{"compound": "Ga5Al2PAs6", "space_group": "R3m", "method": "PBEsol", "remark": "without LO-TO splitting", "ω_max(Γ) [cm⁻¹]": 379}
{"compound": "PtPd2", "space_group": "#164", "system": "+1% biaxial strain parallel to (0001)", "method": "SevenNet-0 (machine-learned potential)", "remark": "without LO-TO splitting", "ω_max(Γ) [cm⁻¹]": 156}